Simulation summary

When Ba2Ni3O8 in #12 is calculated with hybrid DFT (HSE06), the mean bond length between the Ba site and its 6 nearest neighbours is 2.617 Å. When Ba5MgTe5S in Cm is calculated with DFT (r2SCAN), the mean bond length between the Ba site and its 6 nearest neighbours is 3.461 Å. When BaBiF6 in #12 is calculated with r²SCAN+D3(BJ), the mean bond length between the Ba site and its 6 nearest neighbours is 2.781 Å. We ran rev-vdW-DF2 on BaClI in C2/m and found that its mean bond length between the Ba site and its 6 nearest neighbours is 3.297 Å. When BaCa3O12 in C2 is calculated with DFT (r2SCAN), the mean bond length between the Ba site and its 6 nearest neighbours is 2.696 Å.